Simulation summary

crystal, symmetry, case, theory, remark, result
"Ru(0001), with a quarter layer of O in hcp hollows (2×2)", -, "C atom (in C2H5Zn; bonded to 3 H and C) of reacted ZnEt2 (split into C2H5Zn (on Ru) and C2H5 (on Ru)), coverage 0.57 per nm²", RPBE ΔSCF on r2SCAN+rVV10 geometries, "its lab check passed, but had no case like this; other products may be lower", C 1s core-level binding energy relative to EF (calibrated against one experimental peak) 284.11 eV
"amorphous Si2N2O with 1.7 NH2, 3.4 OH and 3.4 NH per nm²", -, "etch step (*NH)(*O)Si(OH)2 + H2O(g) → (*NH)Si(OH)3 + *OH (H2O breaking the Si-O back bond; once the site has reacted with 1 H2O), at the Si that starts bonded to O at 1.62, O at 1.63, O at 1.66 and N at 1.71 Å, whose 1.66 Å bond breaks, 1.18 nm² cell", transition-state theory on RPBE//r2SCAN+rVV10, "r2SCAN+rVV10 missed its lab check on barriers; its edge-sharing tetrahedra may be unusually reactive; one patch of a glass that a learned potential made; one site of one small amorphous model; the surface is metastable, as it has a lower form", log10 of the forward rate per vacant site (s⁻¹) from the gas at a reactant partial pressure of 1 Torr and 250 °C -15.7; log10 of the forward rate per vacant site (s⁻¹) from the gas at a reactant partial pressure of 1 Torr and 600 °C -8.6; decadic logarithm of the barrier-crossing rate constant in s⁻¹ from the adsorbed state at 25 °C -24.9; decadic logarithm of the barrier-crossing rate constant in s⁻¹ from the adsorbed state at 250 °C -9.0; decadic logarithm of the barrier-crossing rate constant in s⁻¹ from the adsorbed state at 600 °C -0.5
tantalum mononitride (TaN), P-62m, "diffusion of interstitial B, in its stable configuration B displaces N and occupies its site, along [001], where diffusion is fastest, B2H6 and H2 partial pressures of 1 bar each, dilute limit assumed, compound formation neglected", r2SCAN + harmonic transition-state theory, "not checked against measurements; one saddle of the network is mostly a move of host atoms, with an assumed prefactor", log10 permeability in atoms/(m·s) at 100 °C -60.4; log10 permeability in atoms/(m·s) at 400 °C -20.9; log10 permeability in atoms/(m·s) at 800 °C -2.5
HCOOH on hydroxylated β-Ga2O3(010) carrying 5.8 on-top and 5.8 bridging OH groups per square nanometre, -, "coverage 0.73 per nm², reacted: split into CHO2 (on Ga) and H (on O), 1 O-H bond opened", rev-vdW-DF2//r2SCAN+rVV10, not checked against measurements; other products may be lower, E_ads for reactive adsorption from the gas phase (negative if exothermic) -1.19 eV
unsupported 6-cation-layer HfO2 (100) slab cleaved from the cubic Fm-3m phase, -, "1 H2O(ads) per side per cell, cell area 25 Å²", HSE06 on r2SCAN+rVV10 geometries, "the same calculation in r2SCAN+rVV10 missed its lab check; the film left that phase as it relaxed, and what it became depends on the search; the bare film was held to its symmetry", "energy of adsorption on the initially bare film, per H2O (negative when energetically favoured) -4.222 eV"
gaseous Cu(NHMe), -, name: (methylamido)copper, binary-encounter-Bethe (BEB) theory on G0W0 levels//ωB97X-D3(BJ), not checked against measurements, total ionization cross section at an incident electron energy of 8 eV 0.0613 Å²; total ionization cross section at an incident electron energy of 10 eV 0.434 Å²; total ionization cross section at an incident electron energy of 12 eV 1.03 Å²; total ionization cross section at an incident electron energy of 15 eV 2.11 Å²; total ionization cross section at an incident electron energy of 20 eV 4.09 Å²; total ionization cross section at an incident electron energy of 30 eV 6.86 Å²
"thermal ALD of MoSi2 on the Si-terminated MoSi2(10-11) surface of the hexagonal phase, with MoCl4, SiH4 and H2 as first, second and third reactants", -, "doses: 10 Pa for 2 s then 100 Pa for 10 s then 100 Pa for 10 s, with 5 s purges", a mean-field microkinetic model on r2SCAN+rVV10//rev-vdW-DF2 (worse than guessing on published processes), "this model missed its lab check; some by-products' volatility is assumed; saturation is unsure, as dense layers rebuild the surface; self-limited growth; the amount may depend on the film's assumed reach", net growth per cycle of molybdenum at a deposition temperature of 400 °C 12 atoms/nm²; net growth per cycle of silicon at a deposition temperature of 400 °C 25 atoms/nm²
MgZn7Se8, F-43m, "Cr on Mg's site, an ordered alloy", r2SCAN, -, Bader charge on Cr for defect charge state q = +2 1.27 e; Bader charge on Cr for defect charge state q = +1 1.25 e; Bader charge on Cr for defect charge state q = 0 1.11 e; Bader charge on Cr for defect charge state q = -1 0.81 e
the reaction Ni(acac)* + H* → Ni* + Hacac* on Ni/Si-terminated NiSi(010) (axes b < a < c), -, "Hacac: acetylacetone (enol), acac: acetylacetonate", r2SCAN+rVV10//rev-vdW-DF2, "the same calculation in rev-vdW-DF2 missed its lab check; the saddle is only one stage's, and another may be higher; DFT didn't follow the whole path", transition-state energy relative to the separately adsorbed reactants 1.51 eV
the reaction Ti(N(CH3)2)4* → Ti(CH3NCH2)(N(CH3)2)3* + H* on Si-terminated C54-TiSi2(111) precovered with 8.8 Cl per nm², -, 1.82 nm² cell, harmonic transition-state theory on RPBE//rev-vdW-DF2, "the layer has a lower arrangement that the search missed; the surface itself rearranges; the layer rearranges into a higher form than its reference, and a lower one may exist; may include a further rebuilding of the surface; may be too fast, as any rise to the separated fragments isn't counted", "log10 of the reactive sticking probability at 300 °C, assuming no blocking by the layer -40.5"
amorphous GeO2, -, "reaction Ge-O + CH3OH → Ge-OCH3 + H-O of one molecule with one Ge-O bond, at one 1.77 Å bond picked for a low transition state, with the attacked Ge bonded to 4 O, and the leaving O to 2 Ge at an angle of 124° to the bond, at the transition state", r2SCAN+rVV10, a learned potential made the glass, Bader atomic charge Q of the attacked germanium centre 2.49 e; Bader charge of the leaving oxygen -1.29 e; atoms-in-molecules (AIM) net charge of the molecule's oxygen -1.17 e; partial charge (Bader) on the transferred H 0.64 e
one Al adatom on Al(111) with substitutional Cu at x = 0.25 in the first atomic layer, -, -, r2SCAN+rVV10, not checked against measurements; the added element's arrangement is assumed, "Ed (hopping, easiest direction) 0.698 eV; surface exchange barrier 0.419 eV"